DFT-r2SCAN gives Ag4Au2TaNbSe3S5 in Pm an electron band mass of 0.42 mₑ.
PET-OMAD-S (machine-learned potential) predicts that In3AlSbP3 in Pm has a S-wave velocity of the polycrystalline material of 2.308 km/s and a Debye temperature from elastic wave velocities of 259.7 K.
DFT-PBEsol predicts that NbAsP in C2/m has a bulk modulus B_0 of 150 GPa.
DFT-PBEsol gives TiCr2CN2 in P3m1 an E_f of -0.70 eV/atom.
DFT-HSE06 gives MoWTe4 in P-3m1 (2/2 superlattice) a calculated band gap of 1.18 eV.
r²SCAN+rVV10 predicts that LaNiAuGa in R3m has a V/N of 20.2 Å³ per atom.
DFT-PBEsol gives BaAg2InSn in I-4m2 an electron-phonon resistivity at 300 K of 22.4 μΩ cm.
PET-OMat-S (machine-learned potential) gives Ge2BiSbSe5 in Cm a lowest zone-center optical phonon frequency (negative if imaginary) of -68.39 cm-1.